Calculated properties

Al1 Ga2 Hf2 Ni1 Ru2 Ti1 (No. 6) / DFT-PBEsol / 589 nm reflectivity 54.85 % / n at 589 nm 3.719 / extinction coefficient k at 589 nm 3.268 / n at 193 nm 1.216 / extinction coefficient k at 193 nm 2.191
ordered InAs0.5Sb0.5 (No. 26), (110) surface, 15.4 Å film / HSEsol / valence band maximum below the vacuum level 5.07 eV
Cd1 Na2 S4 Sn1 (No. 82), Li substitutional on Na (LiNa) (site 2 of 2), 1 in 8 / DFT-r2SCAN / ΔE_sub 0.12 eV
Ir2 La2 P3 Pt2 (No. 119), As substitutional on P (AsP) (5-fold site), 1 in 12 / DFT-HSE06 / average DOS within approximately ±0.4 eV of the Fermi level 0.243 states/eV per atom
Ga1 Ir3 Y2 (No. 166), neutral Ir antisite on the Y site (IrY), 48-atom cell, from the pure elements / DFT-HSE06 (remark: doubtful: it includes the strain energy of another functional's geometry) / E_form 3.00 eV
F7 Fr1 Tl2 (No. 65), neutral vacant F site (VF) (5-fold site), 30-atom cell, from the pure elements / r2SCAN-L (remark: doubtful: it includes the strain energy of another functional's geometry) / E_form 2.79 eV
β-MgMoO4 (No. 12), Ni substitutional on Mo (NiMo) (site 2 of 2), 1 in 4 / r2SCAN+rVV10 / cell spin magnetic moment 4 μB / highest spin magnetic moment among all atomic sites 1.109 μB
L12 TaCo3, Re substitutional on Co (ReCo), 1 in 24 / DFT-r2SCAN (remark: doubtful: it includes the strain energy of another functional's geometry) / ΔE_sub 0.66 eV
Ge1 S2 (No. 137) / HSE06+D3(BJ) / computed maximum bandgap in the neighbourhood of the Fermi energy 2.364 eV / computed gap between the highest occupied and lowest unoccupied levels 2.364 eV [experimental value: Ge1 S2 (amorphous): optical gap 3.15 eV]
Cl1 Cu1 In2 Se3 (No. 8), (010) surface, 10.2 Å film / r2SCAN+D3(BJ)-ATM / computed direct band gap 1.028 eV
Br6 Cs2 Mo1 (No. 225), Cl substitutional on Br (ClBr), 1 in 24 / r2SCAN+rVV10 / average DOS within approximately ±0.4 eV of the Fermi level 0.334 states/eV per atom / spin polarisation of the electronic states near the Fermi level 99.88 % / cell spin magnetic moment 8 μB / highest spin magnetic moment among all atomic sites 1.623 μB
Nb4 Rh1 (No. 166), (0001) surface, 13.8 Å film / DFT-PBEsol / vacuum work function 3.92 eV
Cd1 Ga1 Sb1 Se1 (No. 160), (11-20) surface, 10.8 Å film / DFT-HSE06 / computed energy band gap 1.70 eV
Rb2NiAs2 (Cmcm), (100) surface, 6.8 Å film / DFT-HSE06 / valence band maximum below the vacuum level 2.32 eV
Cs1 I2 K2 O1 Rb1 (No. 107) / DD-PBE0 / computed maximum bandgap in the neighbourhood of the Fermi energy 3.999 eV / computed gap between the highest occupied and lowest unoccupied levels 3.999 eV
In8P3As5 (P3m1), Hg substituting for In (site 3 of 8), 1 in 24 / DFT-r2SCAN / unit-cell edge length a 4.248 Å / cell parameter along the c axis 28.05 Å / mean dopant-site bond length (CN = 4) 2.627 Å / change in average atomic volume -0.090 %